Simulation summary

silanol-terminated SiO2(101) in the α-cristobalite structure, αOH = 4.9 OH/nm² (single silanols only), reaction O-H* + SiMe3(OEt) → O-SiMe2(OEt)* + CH4 (first ligand exchange), periodic surface cell, 1.63 nm²
functional: ωB97M-V//r2SCAN+rVV10 with a CCSD(T) cluster correction
remark: r2SCAN+rVV10 missed its lab check on barriers
activation barrier from the adsorbed state: 2.16 eV
relative energy of the transition state (zero = separated reactants): 1.29 eV
energy barrier of the reverse surface reaction, from adsorbed products: 3.50 eV
overall activation energy, largest rise from any state to a later one, with desorption included: 2.16 eV

Si(100)-(2×1):H with one H per dimer atom, reaction Hf(NEtMe)4 → Hf(NEtMe)3* + NEtMe* (opening one of the surface's Si-Si bonds; Hf(NEtMe)4 = tetrakis(ethylmethylamido)hafnium), simulation cell cross-section 1.18 nm²
functional: HSE06-D3(BJ)//r2SCAN+rVV10
remark: r2SCAN+rVV10 missed its lab check on barriers; crowded by its periodic images
Ea from the adsorbed state: 1.26 eV
ΔETS (vs. separated reactants): 0.30 eV

β-Si3N4(0001) bearing 6.0 NH2 groups and 6.0 NH groups per nm², reaction N-AlMe(OiPr)* + NH3 → N-Al(NH2)(OiPr)* + CH4 (co-reactant's ligand exchange; following N-H* + AlMe2(OiPr) → N-AlMe(OiPr)* + CH4; the grafted Al is bonded to one N and two NH2 of the surface), periodic surface cell, 1.50 nm²
functional: ωB97M-V//r2SCAN+rVV10
remark: r2SCAN+rVV10 missed its lab check on barriers; a lower path may exist
activation barrier from the adsorbed state: 1.38 eV
relative energy of the transition state (zero = separated reactants): 1.03 eV
ΔE‡_rev (referenced to an intermediate): 2.06 eV
overall activation energy, largest rise from any state to a later one, with desorption included: 1.38 eV